Computed values

| Formula | Space group | Case | Method | Remark | E_vac − E_VBM [eV] |
|---|---|---|---|---|---|
| Cs2SiH6 | Fm-3m | (110) surface, 11.8 Å film | DFT (r2SCAN) | - | 4.47 |
| SrZnAsF | - | (100) film, ~8 Å thick, outermost As replaced by Bi | hybrid DFT (HSE06) | - | 3.07 |
| LaSe2 (1 0 0) | Immm, orthorhombic | 4.3 Å thick layer | hybrid DFT (HSE06) | - | 5.59 |
| RbH2OF (0 1 0) | Pnma, orthorhombic | 6.2 Å thick layer | DFT (r2SCAN) | - | 6.75 |
| Hf5S8Se2 | - | neutral Se-on-S antisite (site 2 of 4) in a sheet, 30-atom cell | hybrid DFT (HSE06) | - | 6.67 |
| Ca2PbBr6 (10-10) | P-31m, trigonal | 12.6 Å thick layer | DFT-PBEsol | - | 6.41 |
| CdHg4SSe4 (1 0 0) | I-4m2, tetragonal | 6.4 Å thick layer | DFT (r2SCAN) | - | 5.57 |
| Mo2SSe3 | Pmc21 | sheet, 2 layers | optB86b-vdW | doubtful | 5.67 |
| Cs2VF4 (0 0 1) | I4/mmm, tetragonal | 21.9 Å thick layer | hybrid DFT (HSE06) | not the ground state | 2.12 |
| KCN (0 0 1) | Pmmn, orthorhombic | 5.3 Å thick layer | DFT (LDA) | - | 6.23 |
| Hf4S7Se | Cm | sheet, 1 layer | MS0 | - | 6.48 |
| CsClF (1 1 0) | I4/mmm, tetragonal | 12.0 Å thick layer | DFT (r2SCAN) | - | 6.36 |